Simulation summary

We ran r2SCAN+U+rVV10 on FeSb2O(CO2)F11 [P1] and found that its computed least direct gap is 2.04 eV.